* Cr1 Li4 Nb1 O12 Te2 (#1): HSE06 hybrid DFT calculated VBM–CBM gap 2.76 eV